Simulation summary

When cubic MgNaP (space group F-43m) (constrained to the NaMgAs lattice) is calculated with HSE06, the calculated direct band gap is 1.938 eV.
When orthorhombic Ti4CN3 (space group Cmmm) is calculated with SevenNet-l3i5 (machine-learned potential), the volume per atom is 9.8 Å^3/atom.
We ran r²SCAN on NbRh (space group P2/m) (at 3 GPa) and found that its length of lattice vector a is 4.845 angstrom, its unit cell dimension b is 2.827 angstrom, its c-axis length is 6.991 angstrom, its mass density is 10.50 g/cc, its mean nearest-neighbour (NN) spacing is 2.730 angstrom and its minimum first-shell distance around Rh is 2.722 angstrom.
When orthorhombic Al4InP5 (space group Imm2) (+4.5% [100]/[001] shear strain) is calculated with TASK, the calculated Eg is 2.20 eV.